AgCoLi2H6 (P-3m1, trigonal)
functional: r2SCAN+SOC
E_g (r2SCAN+SOC): 1.61 eV

tin(IV) sulfite (P21/c, monoclinic)
functional: r2SCAN+SOC
E_g (r2SCAN+SOC): 3.39 eV

Al2RbCsBr8 (R-3, rhombohedral)
functional: r2SCAN+SOC
E_g (r2SCAN+SOC): 5.04 eV

C12H18S6 (R-3, rhombohedral)
functional: r2SCAN+SOC
E_g (r2SCAN+SOC): 3.68 eV

ussingite (Na2AlSi3O9H)
functional: r2SCAN+SOC
E_g (r2SCAN+SOC): 5.39 eV

YLaCl6 (R-3, rhombohedral)
functional: r2SCAN+SOC
E_g (r2SCAN+SOC): 4.78 eV

Hg2CaK3F9 (P-3m1, trigonal)
functional: r2SCAN+SOC
E_g (r2SCAN+SOC): 2.56 eV

Cd2PbO4 (Pbam, orthorhombic)
functional: r2SCAN+SOC
E_g (r2SCAN+SOC): 0.30 eV
measured: Cd2PbO4 (amorphous): optical gap = 1.8 eV

TlSO2Cl (P21)
functional: r2SCAN+SOC
E_g (r2SCAN+SOC): 2.69 eV

ordered CuTe0.5S1.5 (Cc, monoclinic)
functional: r2SCAN+SOC
E_g (r2SCAN+SOC): 0.77 eV

YCu2ScTe4 (P2/m)
functional: r2SCAN+SOC
E_g (r2SCAN+SOC): 0.13 eV

LiTaSiO5 (P21/c)
functional: r2SCAN+SOC
E_g (r2SCAN+SOC): 4.37 eV

InYBr4 (C2/m, monoclinic)
functional: r2SCAN+SOC
E_g (r2SCAN+SOC): 2.35 eV

VScTe2O8 (P21/c, monoclinic)
functional: r2SCAN+SOC
E_g (r2SCAN+SOC): 3.01 eV

Sc2YRb3Se6 (C2/m, monoclinic)
functional: r2SCAN+SOC
E_g (r2SCAN+SOC): 1.77 eV

C2H3CuN4S (P21/c)
functional: r2SCAN+SOC
E_g (r2SCAN+SOC): 2.45 eV